| compound | symmetry | case | functional | result |
|---|---|---|---|---|
| AuS2TaO7 | Cmcm | on the lattice of AgS2TaO7 | GW (G₀W₀@PBE) | computed smallest direct gap 3.185 eV; median energy of the optical transitions 9.422 eV |
| H-type La2Si2O7 | P-1 | -1.5% uniaxial strain along [010] | DFT-r2SCAN | energy relative to the unstrained cell 1.468 meV/atom; uniaxial stress, positive in tension -2.403 GPa |
| Hf2Ti2Cu3 | P3m1 | - | DFT-r2SCAN | volume 15.8 Å³/atom |
| Au6NiBi intermetallic | P4/mmm | on the lattice of Pd6NiBi | DFT-HSE06 | density of states within about 0.2 eV of the Fermi level 0.252 states/eV per atom; shear modulus (Hill average) 37.83 GPa; Young's modulus (Hill average) 108.2 GPa; elastic constant C11 287.7 GPa; elastic constant C12 245.9 GPa; elastic constant C13 244.7 GPa |